Simulation summary

r2SCAN meta-GGA predicts that orthorhombic AgPd3O6 (Cmmm, No. 65) has a shear modulus of 54.0 GPa, an E-modulus of 148 GPa, a Poisson's ratio ν of 0.37, a ρ of 7.60 g/cm³, a modulus of hydrostatic compression of 193 GPa and a universal anisotropy index A^U of 3.3.
r2SCAN meta-GGA predicts that orthorhombic Y2Fe2Rh2IrB4 (Fmmm, No. 69) has a DOS(EF) (with SOC) of 0.38 per eV per atom and an E_coh (SOC) of 5.96 eV per atom.
r²SCAN shifted to the HSE06 gap gives monoclinic double perovskite Sr2YNbO6 a long-wavelength limit of the optical refractive index n∞ of 2.00, a clamped-ion dielectric permittivity ε(∞) of 4.02, a refractive index at 589 nm of 2.05, a birefringence in the long-wavelength limit of 0.010, a refractive-index anisotropy at 589 nm of 0.011 and a reciprocal dispersive power of 32.
r2SCAN meta-GGA gives Mg3In12Bi (P4/mmm) an average Bader volume per Mg atom of 8.6 Å³, an average Bader volume per In atom of 28.9 Å³ and an average Bader volume per Bi atom of 32.0 Å³.
r²SCAN+rVV10 predicts that monoclinic FeVSe2 (P21/c, No. 14) has a net magnetic moment μ of 0.00 μB per atom.
r²SCAN+U gives triclinic Mn4O7F (P1, No. 1) a Mn 3d partial density of states at the Fermi level per eV per Mn atom of 0.047, an O 2p partial density of states at the Fermi level per eV per O atom of 0.021 and a F 2p partial density of states at the Fermi level per eV per F atom of 0.015.
r²SCAN+rVV10 predicts that monoclinic Ba6AsS2Br3 (C2/m, No. 12) has an E_form of -2.11 eV per atom.
r2SCAN meta-GGA gives rhombohedral Ni2Pt3 (R-3m, No. 166) a V/N of 13.8 Å³ per atom.